{"formula": "In3Ga2AlSb6", "sg": "P3m1", "case": "P3m1 order with 25% unlike pairs", "xc": "PBEsol", "energy relative to the P3m1 order with 0% unlike pairs [meV/atom]": 1.139}